With GGA-PBEsol, we obtain for Ca$_{3}$SiO (space group Imma) (remark: without LO-TO splitting) an ω$_{max}$(Γ) of 388 1/cm.
With LDA, we obtain for AlGaB$_{3}$N$_{5}$ (space group R3m) a V/N of 7.7 Å³/atom.
Calculations on SnAg$_{2}$Co$_{3}$ (space group C2/m) with GGA-PBEsol yield a lowest ω$_{opt}$(Γ) (< 0 if imaginary) of 72.02 1/cm.
With r²SCAN, we obtain for Hg$_{3}$BeTeS$_{3}$ (space group R3m) a V/N of 24.8 Å³/atom.
With r²SCAN, we obtain for Al$_{4}$Ga$_{3}$Sr$_{2}$Si (space group P$\bar{4}$m2) a DOS within ~0.2 eV of E$_{F}$ of 0.202 states/eV per atom.
Calculations on AgPdZr$_{4}$ (space group P4/mmm) with WC yield a calculated band-gap energy of 0.00 eV.
With MVS, we obtain for Ga$_{4}$InMgS$_{8}$ (space group F$\bar{4}$3m) a calculated band-gap energy of 0.00 eV.
Calculations on NaMnCl3 (space group R-3) (+3% biaxial strain in the (11-20) plane) with LMBJ yield a magnetization M of 1.00 μ_B/atom.
Calculations on ordered ScTe$_{0.5}$S$_{0.5}$ (space group R3m) with r²SCAN yield a lowest ω$_{opt}$(Γ) (< 0 if imaginary) of 141.0 1/cm.
With r²SCAN, we obtain for CdBeO$_{2}$ (space group I$\bar{4}$2d) a unit-cell edge length a of 4.665 Å, a unit-cell parameter c of 7.679 Å, a ρ of 6.097 g/cm3, a mean nearest-neighbour distance of 1.804 Å, a minimum distance from Be to its nearest neighbors of 1.663 Å and a longest Be–X distance (X = first-shell neighbor) of 1.663 Å.
Calculations on Sr$_{2}$BaH$_{3}$O$_{3}$Br$_{3}$ (space group R3) with r²SCAN+D4 yield an average ε$_{∞}$ of 3.013, a static refractive index n(0) averaged over directions of 1.736 and a birefringence Δn (n$_{e}$ − n$_{o}$) of -0.040.
Calculations on CdNa$_{2}$STe (space group P3m1) ([1$\bar{1}$00]–[0001] shear strain: +2.25%) with GGA-PBEsol yield a calculated direct band gap of 1.308 eV.